First-principles data

Task: estimate the HSE06 hybrid DFT result for the S–Fe complex (SO–FeGa) in β-Ga2O3 (C2/m, No. 12) (charge 0, spin 5/2, on the O site with 3 Ga at a mean 1.91 Å and the Ga site with 6 O at a mean 2.00 Å, about C1 symmetry, nucleus: O with 3 Ga at 1.88 to 2.10 Å and 1 Fe at 2.10 Å, 2.1 Å from the atom with the most spin).
Answer: isotropic ¹⁷O hyperfine coupling a -10.4 MHz, axial ¹⁷O hyperfine coupling b (A∥ = a + 2b) -3.15 MHz, quadrupole coupling eQVzz/h of ¹⁷O -2.74 MHz, field-gradient asymmetry η 0.64, net spin on the atom (in its Voronoi cell) 0.085 electrons and net s spin on the atom (in its PAW sphere) 0.006 electrons

Q: What does r2SCAN on HSE06 geometries give for Rh at the Hf position (RhHf) in ordered Hf0.5Zr0.5O2 (Pc, No. 7) (polar orthorhombic phase, Hf and Zr in alternate (001) planes, charge 0, spin 1/2, about C1 symmetry, nucleus: O with 1 Rh at 2.07 Å, 2 Zr at 2.13 to 2.25 Å and 1 Hf at 2.35 Å, 2.07 Å from the atom with the most spin) (remark: in a test radical the isotropic part was over 25% off the all-electron value)?
A: The isotropic ¹⁷O hyperfine coupling a is -29.7 MHz and the axial ¹⁷O hyperfine coupling b (A∥ = a + 2b) is -16.6 MHz.